First-principles data

Q: What does r2SCAN+rVV10 give for Rb2AgSnBr5 in Cmc21, no. 36?
A: The mean Bader charge (Rb) is 0.84 e, the mean Bader charge (Ag) is 0.46 e, the mean Bader charge (Sn) is 1.19 e and the mean Bader charge (Br) is -0.67 e.

Q: What does r2SCAN+rVV10 give for Mn2PtSe6 in C2/m, no. 12?
A: The mean Bader charge (Mn) is 1.16 e, the mean Bader charge (Pt) is 0.19 e and the mean Bader charge (Se) is -0.42 e.

Q: What does r2SCAN+rVV10 give for NiPSe4 in C2/m, no. 12?
A: The mean Bader charge (Ni) is 0.51 e, the mean Bader charge (P) is 0.50 e and the mean Bader charge (Se) is -0.25 e.

Task: estimate the r2SCAN result for AcAlTeO6 in P-31c, no. 163.
Answer: mean Bader charge (Al) 2.59 e, mean Bader charge (Ac) 2.44 e, mean Bader charge (Te) 3.44 e and mean Bader charge (O) -1.41 e

Q: What does r2SCAN give for La2NiIr4Ge3 in P-4m2?
A: The mean Bader charge (La) is 1.64 e, the mean Bader charge (Ni) is 0.07 e, the mean Bader charge (Ir) is -1.04 e and the mean Bader charge (Ge) is 0.27 e.

Task: estimate the r2SCAN result for gruzdevite (Cu6Hg3Sb4S12).
Answer: mean Bader charge (Cu) 0.55 e, mean Bader charge (Hg) 0.55 e, mean Bader charge (Sb) 1.04 e and mean Bader charge (S) -0.76 e

Q: What does r2SCAN give for CaPtCuGa2 in P4/nmm, no. 129?
A: The mean Bader charge (Ca) is 1.45 e, the mean Bader charge (Pt) is -1.51 e, the mean Bader charge (Cu) is -0.42 e and the mean Bader charge (Ga) is 0.24 e.

Task: estimate the r2SCAN+rVV10 result for SrYInCl6 in P-31c, no. 163.
Answer: mean Bader charge (Sr) 1.63 e, mean Bader charge (Y) 2.18 e, mean Bader charge (In) 0.84 e and mean Bader charge (Cl) -0.78 e

Q: What does r2SCAN give for Ca2Pt3In in R-3m, no. 166?
A: The mean Bader charge (Ca) is 1.39 e, the mean Bader charge (Pt) is -1.06 e and the mean Bader charge (In) is 0.40 e.

Q: What does r2SCAN give for Ca6GeO8 in Fm-3m, no. 225?
A: The mean Bader charge (Ca) is 1.54 e, the mean Bader charge (Ge) is 2.41 e and the mean Bader charge (O) is -1.46 e.

Task: estimate the r2SCAN result for Nb2PdPt6 in C2/m, no. 12.
Answer: mean Bader charge (Nb) 1.64 e, mean Bader charge (Pd) -0.23 e and mean Bader charge (Pt) -0.51 e

Q: What does r2SCAN+rVV10 give for PaHSeCl in R3m, no. 160?
A: The mean Bader charge (Pa) is 2.16 e, the mean Bader charge (H) is -0.56 e, the mean Bader charge (Se) is -0.92 e and the mean Bader charge (Cl) is -0.68 e.

Task: estimate the r2SCAN result for Sr2ScGeS5 in Cmc21, no. 36.
Answer: mean Bader charge (Sr) 1.56 e, mean Bader charge (Sc) 1.87 e, mean Bader charge (Ge) 1.10 e and mean Bader charge (S) -1.22 e

Task: estimate the r2SCAN result for Pd3Pt7 in C2/m.
Answer: mean Bader charge (Pd) 0.17 e and mean Bader charge (Pt) -0.07 e

Task: estimate the r2SCAN+rVV10 result for NiThI in C2/m, no. 12.
Answer: mean Bader charge (Ni) -1.03 e, mean Bader charge (Th) 1.69 e and mean Bader charge (I) -0.66 e

Q: What does r2SCAN+rVV10 give for rhombohedral Bi2Se3 in R-3m?
A: The mean Bader charge (Bi) is 1.11 e and the mean Bader charge (Se) is -0.74 e.

Q: What does r2SCAN give for ScHfCo2 in P4/mmm, no. 123?
A: The mean Bader charge (Sc) is 1.47 e, the mean Bader charge (Hf) is 1.31 e and the mean Bader charge (Co) is -1.39 e.

Task: estimate the r2SCAN result for TaMnFeCo in F-43m, no. 216.
Answer: mean Bader charge (Ta) 1.01 e, mean Bader charge (Mn) 0.36 e, mean Bader charge (Fe) -0.63 e and mean Bader charge (Co) -0.74 e

Task: estimate the r2SCAN+rVV10 result for C13H15IO4 in P1.
Answer: mean Bader charge (C) 0.23 e, mean Bader charge (H) 0.10 e, mean Bader charge (O) -1.12 e and mean Bader charge (I) 0.04 e

Task: estimate the r2SCAN result for TaNbW in Fmm2, no. 42.
Answer: mean Bader charge (Ta) 0.18 e, mean Bader charge (Nb) 0.31 e and mean Bader charge (W) -0.49 e

Q: What does r2SCAN give for Ag7AsS6 in P213?
A: The mean Bader charge (Ag) is 0.40 e, the mean Bader charge (As) is 1.17 e and the mean Bader charge (S) is -0.66 e.

Task: estimate the r2SCAN result for YIrCu4 in F-43m, no. 216.
Answer: mean Bader charge (Y) 1.70 e, mean Bader charge (Ir) -1.10 e and mean Bader charge (Cu) -0.15 e

Q: What does r2SCAN give for K3TlF4 in Amm2, no. 38?
A: The mean Bader charge (K) is 0.87 e, the mean Bader charge (Tl) is 0.81 e and the mean Bader charge (F) is -0.86 e.

Task: estimate the r2SCAN+U result for CaMnAs2O7 in P21/c, no. 14.
Answer: mean Bader charge (Ca) 1.67 e, mean Bader charge (Mn) 1.60 e, mean Bader charge (As) 2.85 e and mean Bader charge (O) -1.28 e

Q: What does r2SCAN give for BaAg10Zn2 in Fmmm?
A: The mean Bader charge (Ba) is 1.29 e, the mean Bader charge (Ag) is -0.17 e and the mean Bader charge (Zn) is 0.18 e.

Task: estimate the r2SCAN result for Zr2Fe2Ge2C in C2/m.
Answer: mean Bader charge (Zr) 1.66 e, mean Bader charge (Fe) 0.24 e, mean Bader charge (Ge) -1.04 e and mean Bader charge (C) -1.74 e

Task: estimate the r2SCAN result for RbNTeO3F4 in P-1, no. 2.
Answer: mean Bader charge (Rb) 0.94 e, mean Bader charge (N) 0.90 e, mean Bader charge (Te) 2.73 e, mean Bader charge (O) -0.56 e and mean Bader charge (F) -0.72 e

Task: estimate the r2SCAN result for Ac2AgOsO8 in P-1.
Answer: mean Bader charge (Ag) 1.00 e, mean Bader charge (Ac) 2.35 e, mean Bader charge (Os) 2.83 e and mean Bader charge (O) -1.07 e

Q: What does r2SCAN give for CaIr2Si2 in I4/mmm, no. 139?
A: The mean Bader charge (Ca) is 1.42 e, the mean Bader charge (Ir) is -1.57 e and the mean Bader charge (Si) is 0.86 e.

Task: estimate the r2SCAN result for HfGaAl in Cmmm.
Answer: mean Bader charge (Hf) 0.95 e, mean Bader charge (Ga) -0.86 e and mean Bader charge (Al) -0.09 e

Q: What does r2SCAN give for BaAg4 in Fmmm, no. 69?
A: The mean Bader charge (Ba) is 1.33 e and the mean Bader charge (Ag) is -0.33 e.

Q: What does r2SCAN give for Ba2Pt3ZnSi4 in P-4m2, no. 115?
A: The mean Bader charge (Ba) is 1.25 e, the mean Bader charge (Pt) is -1.41 e, the mean Bader charge (Zn) is 0.17 e and the mean Bader charge (Si) is 0.39 e.